At the r²SCAN level, Fe₆ReB₃ (P6₃mc) shows a cell volume per atom of 10.0 Å3/atom. At the HSE06 level, Ni₂CeBa₃O₉ (P6₃/mmc) shows a cell volume per atom of 13.6 Å3/atom. According to r²SCAN, ScMoO2 (P-1) has a cell volume per atom of 12.8 Å3/atom. According to r²SCAN, Be₂La₂GeAs (P6₃mc) has a cell volume per atom of 20.5 Å3/atom. According to r²SCAN, BiLi₅O (Cmcm) has a cell volume per atom of 16.3 Å3/atom. According to r2SCAN+U+rVV10, VLaF₇ (P1̄) has a cell volume per atom of 13.6 Å3/atom. At the r2SCAN+U level, SrLaFe3O7 (P21) shows a cell volume per atom of 14.7 Å3/atom. According to r²SCAN, Nb₇Ge (P4/nmm) has a cell volume per atom of 17.6 Å3/atom. According to HSE06+D3, N₃Cl (Cmc2₁) has a cell volume per atom of 18.1 Å3/atom. At the r2SCAN+rVV10 level, GeSb₂O₇ (C2/c) shows a cell volume per atom of 10.7 Å3/atom. According to r²SCAN, Sc₄Mn₂CH (Fd3̄m) (nonmagnetic calculation) has a cell volume per atom of 14.6 Å3/atom. According to r²SCAN, Sr3V2MoGe3 (Pmm2) has a cell volume per atom of 24.3 Å3/atom. At the r2SCAN+D4 level, TaLaN₂S (P4mm) shows a cell volume per atom of 17.9 Å3/atom. According to r2SCAN+rVV10, SiTe2Se2 (R-3m) has a cell volume per atom of 27.0 Å3/atom. At the r²SCAN level, SnSrGeO₅ (Pbam) shows a cell volume per atom of 12.8 Å3/atom. At the r²SCAN level, Be₂Zn₃O₅ (P2₁) shows a cell volume per atom of 9.5 Å3/atom. According to r2SCAN+rVV10, Be₂ZnSe₃ (P3₁) has a cell volume per atom of 18.7 Å3/atom. At the r²SCAN level, NaSrNbVO6 (Fdd2) shows a cell volume per atom of 11.9 Å3/atom. According to r²SCAN, ZrZn₂O₄ (Pc) has a cell volume per atom of 11.7 Å3/atom. At the r²SCAN level, Pt₂RhCo₃ (R32) shows a cell volume per atom of 13.1 Å3/atom. According to r²SCAN, NbLa₂O₄ (Cm) has a cell volume per atom of 15.6 Å3/atom. At the r2SCAN+rVV10 level, ZrPdF₈ (P2₁) shows a cell volume per atom of 14.8 Å3/atom. According to r2SCAN+rVV10, VSb2Te4 (R-3m) has a cell volume per atom of 30.2 Å3/atom. According to r2SCAN+rVV10, XeBr₂ (Cmmm) has a cell volume per atom of 44.1 Å3/atom.